First-principles data

Crystal, System, Theory, Isotropic hyperfine parameter a for ¹⁷O [MHz], Anisotropic ¹⁷O hyperfine coupling constant b (A∥ = a + 2b) [MHz], Oxygen-17 quadrupole coupling constant (QCC) [MHz], net spin within the atom's Voronoi cell [electrons]
m-HfO2, "Ca-Cu pair (Ca_{Hf}–Cu_{i}), charge 0, spin 1/2, about C1 symmetry, nucleus: O with 1 Cu at 1.94 Å and 3 Hf at 2.15 to 2.21 Å, 1.94 Å from the atom with the most spin", DD-PBE0 on HSE06 geometries, -41.2, -15.8, -3.14, 0.087